Simulation summary

Formula, Symmetry, Case, Method, Computed energy gap [eV], measured
ordered Mg₀.₅Hg₀.₅As₄, "C222₁, No. 20", -, DFT-HSE06, 0.3, -
t-ZrO₂, -, -, HSE06 with spin-orbit coupling, 5.7, band gap = 5.8 eV (tetragonal)
MnZnO₃, "R-3, No. 148", -, r2SCAN+U, 2.1, -
Mo₂RuTe₄, "P-1, No. 2", -, DFT-HSE06, 0.4, -
rock salt PbTe, "Fm-3m, No. 225", no spin, r2SCAN+rVV10, 1.0, "PbTe (cubic, Fm-3m): band gap = 0.29 eV (300 K)"
delafossite AlCuO₂, "R-3m, No. 166", -, DD-r2SCANH with spin-orbit coupling, 4.0, -
sinoite (Si₂ON₂), -, -, DFT-HSE06, 6.6, -
LiCu2VS4, P-42m, -, DFT-HSE06, 1.9, -